Calculated properties

vitreous HfAl2O5, reaction Al-O + H2 → Al-H + H-O of one molecule with one Al-O bond, at a 1.79 Å scissile bond chosen as representative, where the attacked aluminum has 4 O ligands and the leaving oxygen binds 1 Al and 2 Hf at 120° and 128° to the bond | r2SCAN+rVV10 (remark: barely checked against measurements; a learned potential made the glass; other bonds change too; probably about 0.2 eV too low, to judge by coupled cluster on molecules; the search is unsure in glasses with a metal; the attacked bond doesn't fully break) | transition-state energy (relative to the free gas and the empty glass): 2.52 eV | activation barrier (from the molecule's lowest state beside the bond): 2.29 eV
vitreous GeS2, reaction S-S + NH3 → S-NH2 + H-S of one molecule with one S-S bond, at one 2.06 Å bond picked as typical, with the attacked S bonded to 2 S, and the leaving S to 1 S and 1 Ge at an angle of 96° to the bond | r2SCAN+rVV10 (remark: barely checked against measurements; a learned potential made the glass; probably about 0.2 eV too low, to judge by coupled cluster on molecules) | transition-state energy (relative to the free gas and the empty glass): 1.29 eV | activation barrier (from the molecule's lowest state beside the bond): 1.75 eV
vitreous WO3, reaction W-O + HF → W-F + H-O of one molecule with one W-O bond, lowest identified by screening such bonds | rev-vdW-DF2 on r2SCAN+rVV10 geometries (remark: barely checked against measurements; a learned potential made the glass; its cells are open ones, with large voids; probably about 0.2 eV too low, to judge by coupled cluster on molecules; the search is unsure in glasses with a metal; the molecule may have easier ways to react; the attacked bond doesn't fully break; a higher saddle may lie on the way) | transition-state energy (relative to the free gas and the empty glass): -0.36 eV
vitreous GeSe2, reaction Se-Se + HBr → Se-Br + H-Se of one molecule with one Se-Se bond, at one 2.36 Å bond picked as typical, with the attacked Se bonded to 1 Ge and 1 Se, and the leaving Se to 1 Se and 1 Ge at an angle of 101° to the bond | r2SCAN+rVV10 (remark: barely checked against measurements; a learned potential made the glass; other bonds change too; probably about 0.2 eV too low, to judge by coupled cluster on molecules) | transition-state energy (relative to the free gas and the empty glass): 1.04 eV | activation barrier (from the molecule's lowest state beside the bond): 1.29 eV
amorphous GeO2, reaction Ge-O + HCl → Ge-Cl + H-O of one molecule with one Ge-O bond, at one 1.74 Å bond picked for a low product, with the attacked Ge bonded to 4 O, and the leaving O to 2 Ge at an angle of 136° to the bond | rev-vdW-DF2 on r2SCAN+rVV10 geometries (remark: barely checked against measurements; a learned potential made the glass; probably about 0.2 eV too low, to judge by coupled cluster on molecules; the attacked bond doesn't fully break) | transition-state energy (relative to the free gas and the empty glass): 0.24 eV | activation barrier (from the molecule's lowest state beside the bond): 0.67 eV
a-SiC:H (42 at.% H, Si40C44H60), reaction Si-CH3 + HBr → Si-Br + CH4 of one molecule with one Si-CH3 bond, at one 1.89 Å bond picked as typical, with the attacked Si bonded to 3 C and 1 Si, and the leaving C to 3 H and 1 Si at angles of 107°, 107° and 119° to the bond | r2SCAN on r2SCAN+rVV10 geometries (remark: barely checked against measurements; the glass is a bond-switching model; probably about 0.2 eV too low, to judge by coupled cluster on molecules; the highest of 2 saddles) | transition-state energy (relative to the free gas and the empty glass): 1.76 eV | activation barrier (from the molecule's lowest state beside the bond): 1.99 eV
vitreous InGaZnO4, reaction Ga-O + NH3 → Ga-NH2 + H-O of one molecule with one Ga-O bond, lowest identified by screening such bonds | PBE0-D3(BJ) on r2SCAN+rVV10 geometries (remark: barely checked against measurements; a learned potential made the glass; probably about 0.2 eV too low, to judge by coupled cluster on molecules; the search is unsure in glasses with a metal) | transition-state energy (relative to the free gas and the empty glass): 0.26 eV